hexagonal Na2FeRh3O7 (space group No. 194) by r2SCAN+U -> average volume per atom 10.8 Å^3/atom
monoclinic Ca3SiSe5 (space group No. 4) by r²SCAN -> theoretical lowest direct bandgap 2.20 eV
tetragonal Sr2CoN (space group No. 140) by GGA-PBEsol -> E_f -0.49 eV per atom
tetragonal Ba2Mn2Zn2As2Te3 (space group No. 119) by r2SCAN+rVV10 -> average volume per atom 27.3 Å^3/atom
triclinic Y2Cr3S12 (space group No. 2) by r²SCAN -> average volume per atom 20.7 Å^3/atom
orthorhombic Ba2AgTaO5 (space group No. 63) by r²SCAN -> density ρ 6.85 g/cm³, E_compound − E_competing phases 38 meV/atom, cohesive energy 5.93 eV per atom
Ca6CoPd8Si3 (space group C2/m) by GGA-PBEsol -> average volume per atom 17.4 Å^3/atom
tetragonal NbMoMn4InSn (space group No. 123) by r²SCAN -> average volume per atom 16.4 Å^3/atom
tetragonal CdGeN2 (space group No. 122) by r2SCAN+rVV10 -> average volume per atom 12.9 Å^3/atom
hexagonal NiIn2GaO6 (space group No. 187) by r²SCAN -> average volume per atom 11.3 Å^3/atom
triclinic Sc2Te2S (space group No. 2) by r2SCAN+rVV10 -> average volume per atom 26.5 Å^3/atom
triclinic Y2Zr5O13 (space group No. 1) by r²SCAN -> net magnetic moment μ 0.00 Bohr magnetons per atom
B6As (space group R-3m) by diffusion Monte Carlo on cohesion (with LDA's fixed nodes, against r2SCAN) -> diffusion Monte Carlo correction to the cohesive energy -0.13 eV per atom
orthorhombic Pd2Se (space group No. 62), (111) surface by r²SCAN -> electron work function 5.13 eV
Ti2W10Re3Mn (space group R-3m), (12-32) surface by r²SCAN -> γ_surf 3.48 J m⁻²
trigonal Fe3Co2Rh (space group No. 164), double counting: fixed, kelvin: 600 by r2SCAN+DMFT at 600 K with a fixed double counting, paramagnetic -> DMFT-calculated electronic gap of the paramagnet 0.0 eV, largest dynamically screened local magnetic moment along a single axis in the paramagnetic phase (DMFT) 2.52 μB, highest DMFT-calculated instantaneous local moment along the quantization axis 2.76 μB
Cr7Ge (space group P-4m2) by GGA-PBEsol -> average volume per atom 11.6 Å^3/atom
monoclinic Zr2W3B3 (space group No. 12), spin-restricted by r²SCAN -> theoretical band gap E_g 0.00 eV
CaVSi2O6 (space group C2/c), double counting: following, bands: r2scan, kelvin: 600 by r2SCAN+DMFT at 600 K -> percentage of magnetic-ion-derived states at the poorer edge of the DMFT gap E_g, reported as 0 if E_g is zero or set by a wide band 42 %
Ni5CuSbSe2 (space group I-4m2), (001) surface, no spin by r²SCAN -> γ_surf 0.21 J m⁻²
SrLaAlTcO6 (space group P2/m) by r²SCAN -> net magnetic moment μ 0.00 Bohr magnetons per atom
anatase-type ZrO2, (100) surface by r²SCAN -> γ_surf 1.07 J m⁻²; vs measured: ZrO2 (amorphous): mean surface energy = 0.7 J/m² (surface enthalpy, derived from experimental data)
CuGaCl4 (space group I-4) by r²SCAN -> density ρ 3.03 g/cm³, E_compound − E_competing phases -32 meV/atom, cohesive energy 3.08 eV per atom
tetragonal Ti5Mn4Ga (space group No. 123) by GGA-PBEsol (remark: the magnetic order is undecided) -> net magnetic moment μ 0.12 Bohr magnetons per atom
tetragonal SrAu4S3 (space group No. 129) by r²SCAN -> net magnetic moment μ 0.00 Bohr magnetons per atom
GeBN2Cl (space group P1) by r2SCAN+rVV10 -> density ρ 2.84 g/cm³, E_compound − E_competing phases 44 meV/atom, cohesive energy 5.15 eV per atom
FeIn2Se4 (space group I-42m) by r2SCAN+rVV10 -> average volume per atom 27.2 Å^3/atom
cubic In8SbAs7 (space group No. 216), (311) surface by r2SCAN+rVV10 -> γ_surf 0.79 J m⁻²
Ba4Zn3Fe2Si3O16 (space group P21) by r²SCAN -> net magnetic moment μ 0.00 Bohr magnetons per atom
rhombohedral B6P (space group No. 166), (02-21) surface by r²SCAN (remark: may be polar) -> γ_surf 3.03 J m⁻²
hexagonal RhSCl (space group No. 186), light: 405, lifetime: 1, gap: G0W0, bands: semilocal by AMSET (on r2SCAN's bands) -> electron mobility (μ_e) of the cell's absorber 16.4 cm²/(V s), μ_h in the photovoltaic cell 9.9 cm²/(V s)
Ca2Fe2TaN5 (space group P21) by r²SCAN -> E_f -0.90 eV per atom